r²SCAN+rVV10 predicts that a loss peak (mostly the rock of CH3 bonded to N; the higher in wavenumber of 2 such) in the infrared difference spectrum (after less before, reacting groups only, field normal to the surface, 20 cm-1 line width) of the step O-Hf(C5H5)(NMe2)(OH)* + H2O → O-Hf(C5H5)(OH)2* + HNMe2 (earlier: HfCp(NMe2)3 binds at O-H and loses NMe2 as HNMe2, then H2O replaces the grafted group's NMe2 with OH, releasing HNMe2) on α-cristobalite SiO₂(101) slab bearing 4.9 single silanols (≡Si-OH) per square nanometer of surface (cell area 1.6 nm²) (remark: such values missed their lab check in r2SCAN+rVV10; the product may have lower forms) has a harmonic frequency of 1275 1/cm.

HSE06 gives Li on In's site in InAlP2 in P-4m2 (remark: a further charge may be stable) a lowest stable defect charge state of -2 e.

HSE06 gives interstitial Ir in wurtzite GaN in P63mc (charge 0, spin 1/2, about Cs symmetry, nucleus: Ir with 3 N at 1.99 to 2.44 Å and 5 Ga at 2.21 to 2.58 Å, part of the defect and with the most spin) (remark: transition-metal guests' couplings missed their lab check; the orbital term is left out, and may be large; the isotropic part lacks core polarization; in a test radical the isotropic part was over 25% off the all-electron value) an anisotropic ¹⁹³Ir hyperfine constant b (A∥ = a + 2b) of -17.3 MHz.

HSE06-D3(BJ)//r²SCAN+rVV10 predicts that the reaction SiCl3* → SiCl2* + Cl* (further dissociation; following Si2Cl6 → SiCl3* + SiCl3*; the grafted Si is bonded to one Ge of the surface; SiCl3 = trichlorosilyl) on unpassivated Ge(100) p(2×2) surface with buckled dimers (1.28 nm² surface cell) (remark: not checked against measurements; the saddle may be that of another motion) has an activation energy of 1.18 eV and a reverse reaction barrier of 0.93 eV.

r²SCAN on PBEsol geometries predicts that randomly placed F atoms on N sites in TiN in Fm-3m (12.0 per 100 lattice sites, or 24% of the N sites) has a g(EF), electronic density of states per atom at the Fermi level of 0.46 states/(eV atom).

r²SCAN on HSE06 geometries predicts that Sn on Hf's site next to interstitial N in monoclinic HfO2 in P21/c (charge 0, spin 1/2, about C1 symmetry, nucleus: Hf with 7 O at 2.10 to 2.26 Å and 1 N at 2.25 Å, 2.25 Å from the atom with the most spin) has a N↑ − N↓ in the atom's Voronoi cell of 0.003 electrons.

LAK on r²SCAN geometries gives an O atom (bonded to 2 In and 1 Ga; to 3 In and 1 Ga without the defect; 2.55 Å from the defect) at an O vacancy (charge +2; the missing O was bonded to 3 In and 1 Ga; nearest metals In at 2.3 Å, In at 2.3 Å, Ga at 2.5 Å, In at 2.9 Å and Ga at 3.6 Å) in non-crystalline In-Ga oxide of metal composition In:Ga = 1:2 (remark: such values missed their lab check; a learned potential made the glass; includes a lasting rearrangement of the glass) a ¹⁷O quadrupole coupling C_Q (eQV_zz/h) of 5.64 MHz.

rev-vdW-DF2 gives an interstitial P atom just below the stepped (211) surface of iridium (1.4 × 10¹⁴ P atoms/cm², most stable position down to a depth of 2.15 Å) (remark: a host atom moved far off its site; metastable, as a structure with a displaced host atom lies lower) a P height above the topmost atoms of the clean surface of -1.41 Å, a closest phosphorus–iridium contact distance of 2.22 Å and a net charge on phosphorus (Bader partitioning) of 0.52 e.